formula	case	functional	remark	result
GeSe glass	one Ar atom, at one cell's bottleneck, in a ring of 8 Ge and 5 Se atoms, centred 1.97 Å from the nearest atom of the undisturbed glass, closest contact Ar to Se 2.93 Å	transition-state theory on r2SCAN+rVV10	not checked against measurements; a learned potential made the glass; the top is approximate, as no saddle converged; uncertain by an order of magnitude or more; a real film may be far more permeable	base-10 logarithm of the gas permeability of that cell in mol/(m·s·Pa) at 25 °C in the dilute limit -40.1; base-10 logarithm of the gas permeability of that cell in mol/(m·s·Pa) at 200 °C in the dilute limit -30.4; base-10 logarithm of the gas permeability of that cell in mol/(m·s·Pa) at 400 °C in the dilute limit -25.5
gaseous Pt(OH)(acac)⁺	doublet, cation of: (acetylacetonato)(hydroxo)platinum	ωB97X-D3(BJ)	-	stockholder (Hirshfeld) charge on Pt 0.73 e; q_Hirshfeld(OH) -0.01 e; Hirshfeld fragment charge q(acac) 0.28 e; Hirshfeld spin density on Pt 0.51; Hirshfeld Nα − Nβ for the hydroxo ligand 0.39; Hirshfeld α−β spin population on acac 0.09